DFT results

Calculations on RhBr3 (rhodium bromide) (C2/m) (at 1 GPa) with HSE06+D3 yield a theoretical min. direct gap of 2.693 eV. Calculations on HfNbSi2C4 (P3m1) (-1.5% biaxial strain in the (0001) plane) with MACE-MPA-0 (machine-learned potential) yield a lowest zone-centre optic mode frequency (negative when imaginary) of 33.32 1/cm. With DFT (LDA), we obtain for alpha-ditantalum carbide (P-3m1) (-0.8% biaxial strain in the (11-20) plane) a D(E) averaged from about 0.2 eV below to about 0.2 eV above EF of 0.249 states/eV per atom, an energy difference ΔE with respect to the unstrained lattice of 3.211 meV/atom and an average in-plane stress (tensile positive) of -4.728 GPa. Calculations on ordered La3GeSe1.5S0.5 (C2) with DFT-HSE06 yield a theoretical bandgap energy of 0.00 eV. Calculations on Hf3Mn2In (Cmmm) (on the lattice of Hf3Ti2In) with DFT-r2SCAN yield a lowest zone-centre optic mode frequency (negative when imaginary) of 91.78 1/cm. Calculations on K2SeCl4 (I4/mmm) with DFT-HSE06 yield a theoretical min. direct gap of 3.501 eV. Calculations on FrNa2AsSe4 (I-42m) with PET-MAD-S 1.6 (machine-learned potential) (remark: without LO-TO splitting) yield a top zone-centre optical mode of 280 1/cm. With DFT-HSE06, we obtain for SrCuIn2Ge (I4mm) a lowest zone-centre optic mode frequency (negative when imaginary) of 79.77 1/cm. With DFT-PBEsol, we obtain for ordered HfTa1.5Nb0.5C3 (P-3m1) a C33 of 552.9 GPa, a C44 of 252.1 GPa, a Poisson's ratio (Hill) of 0.213, an aggregate compressional wave velocity VP of 6.790 km/s, a transverse wave speed cT in a polycrystalline solid of 4.099 km/s and a Debye temperature from elastic constants of 600.6 K. With PET-OMat-S+D3(BJ) (machine-learned potential), we obtain for ZrVI6 (P-31m) (remark: not the ground state) a C11 of 28.89 GPa, a C12 of 3.57 GPa, a C13 of 1.95 GPa, a C33 of 44.27 GPa and a C44 of -0.83 GPa. With PET-OMat-S (machine-learned potential), we obtain for W6PtGa (Pm-3) a ΔEf of 0.04 eV atom⁻¹. With DFT-PBEsol, we obtain for AlB2N3 (P6_3mc) (-1.5% biaxial strain in the (0001) plane, other dimensions held) a theoretical min. direct gap of 4.669 eV. With PET-MAD-S 1.6 (machine-learned potential), we obtain for HfSnSe2Te2 (C2/m) (remark: doubtful: it relaxed to a cell whose proportions differ from the given one's by over 8%) a lowest zone-centre optic mode frequency (negative when imaginary) of 41.96 1/cm. With HISS, we obtain for LiY2AuO2Te2 (P-4m2) (+2.4% uniaxial strain along [100]) a lowest zone-centre optic mode frequency (negative when imaginary) of 30.90 1/cm. Calculations on ordered Hf0.5Zr0.5S2 (P2/m) with HSE06+D3 (remark: without LO-TO splitting) yield a top zone-centre optical mode of 354 1/cm. With PET-OMat-S (machine-learned potential), we obtain for ordered Ga0.5Al0.5As0.25Sb0.75 (R3m) a bulk modulus K of 49 GPa.